{"compound": "magnesium yttrium selenide (Mg₄YSe₅)", "space_group": "I4/mmm, no. 139", "system": "keeping the Mg₄ScSe₅ lattice", "method": "MS0", "DOS within ~0.2 eV of EF [states/eV per atom]": 0.176}